- LiLa2TaO6 [R-3]: hybrid DFT (HSE06) calculated energy band gap 5.67 eV
- Hg2ZnTe3 [P3m1]: hybrid DFT (HSE06) calculated widest band gap in the vicinity of the Fermi level 0.455 eV, calculated energy gap between occupied and unoccupied states 0.455 eV